Simulation summary

Crystal & Space group & Method & Remark & Result \\
\hline
Pt4ZnCuAl2 & Cmmm, No. 65 & HSEsol & - & volume 13.7 Å3/atom \\
Nb2VAu9 & P-3m1, No. 164 & PBEsol & - & spin polarization ratio near the Fermi energy 15.25 %; largest local spin magnetic moment μ_spin 2.706 μB \\
CuAgCl2 & P-4m2, No. 115 & r2SCAN & - & E_f -0.56 eV/atom \\
PbAl4Sb4S & R3m & PBEsol & doubtful & average high-frequency dielectric constant 11.70; zero-frequency electronic refractive index (directional average) 3.420 \\